First-principles data

Task: estimate the r²SCAN+SOC result for the (010) face of Cs2PdS2 in Immm, No. 71 (11.0 Å thin film).
Answer: E_vac − E_VBM 3.8 eV

Q: What does DFT-HSE06 give for the (010) surface of MgCdO2 in Pmmn (9.0 Å film)?
A: The E_vac − E_VBM is 5.7 eV.

Task: estimate the DFT (LDA) result for the (100) face of BeZnSn2As4 in I-4, No. 82 (5.7 Å thin film).
Answer: E_vac − E_VBM 4.7 eV

Task: estimate the AM05 result for the (11-20) surface of HgGa4As4S in R3m (4.0 Å film) (remark: doubtful: the cells may differ in a second way, such as a distortion that only some of them made, so their differences needn't come from the stated change).
Answer: E_vac − E_VBM 5.3 eV

Q: What does DFT-HSE06 give for the (100) surface of CsNa2TaS4 in I-42m (10.8 Å film)?
A: The E_vac − E_VBM is 6.4 eV.

Q: What does EV93 give for the (110) face of Pb4SnS5 in I4/m, No. 87 (13.1 Å thin film)?
A: The E_vac − E_VBM is 4.0 eV.

Task: estimate the WC result for the (010) face of BiTaO4 in Cm, No. 8 (7.9 Å thin film).
Answer: E_vac − E_VBM 6.3 eV

Task: estimate the HISS+SOC result for the (100) face of Rb2MgCl2I2 in I4/mmm, No. 139 (10.2 Å thin film).
Answer: E_vac − E_VBM 6.2 eV